melt-quenched amorphous InGaZnO₄ (quench rate 270 K/ps), O atom (bonded to 1 In, 1 Ga and 1 Zn at 1.92 to 2.07 Å), quenched structure 7, no defects | HSE06 on r2SCAN geometries (remark: such values missed their lab check; a learned potential made the glass; the sign means little, as η is near 1) | ¹⁷O NMR quadrupolar coupling parameter C_Q -5.90 MHz
(101) surface of α-cristobalite SiO₂ at a coverage of 4.9 OCH₃ nm⁻², reaction OMe* + BuSH → SBu* + MeOH (BuSH = butanethiol), A = 1.63 nm² per cell | r2SCAN+rVV10 | length of the new S-Si bond in the product 2.10 Å